Computed values

reaction Rh(C2H4)2(acac)* → Rh(CH3C(O)CHC(CH2)O)(C2H4)2* + H* on Rh(211) precovered with 5.6 Al per nm², 1.78 nm² cell, acac: acetylacetonate; harmonic transition-state theory on RPBE//rev-vdW-DF2 (remark: it may split as it lands; may be too fast, as any rise to the separated fragments isn't counted); log10(kf/s⁻¹) at 200 °C: 0.5; log10(kf/s⁻¹) at 300 °C: 2.3; log10(kf/s⁻¹) at 400 °C: 3.7
Cu in Fm3̄m, cubic, periodically ordered alloy containing 1 Li_Cu per 16 Cu lattice sites, charge-neutral Cu₁₅Li supercell (Im-3m) under uniaxial tensile stress along [110]; RPBE; tensile Cauchy stress σ at a strain of 1%: 1.06 GPa; tensile Cauchy stress σ at a strain of 2.5%: 2.38 GPa; tensile Cauchy stress σ at a strain of 5%: 3.66 GPa; tensile Cauchy stress σ at a strain of 6.2%: 3.99 GPa; tensile Cauchy stress σ at a strain of 7.5%: 4.15 GPa; tensile Cauchy stress σ at a strain of 8.8%: 4.02 GPa
reaction SiH₂I₂* → SiH₂I* + I* on Ru/Si-terminated CsCl-type RuSi(110) precovered with 14.4 Si per nm², surface cell area 0.97 nm²; harmonic transition-state theory on rev-vdW-DF2 (remark: this method missed its lab check on clean surfaces' barriers; the surface itself rearranges); 300 °C reverse rate constant per site at unit coverages, log10(k/s⁻¹): 1.1
molecular O₂ at an interstitial site in a-Ga-Zn-O (Ga:Zn atomic ratio 5:1); DD-PBE0 (remark: a learned potential made the glass; not checked against measurements, and a related check on crystals missed); site-to-site standard deviation of the effective correlation energy U at void-adjacent sites: 0.28 eV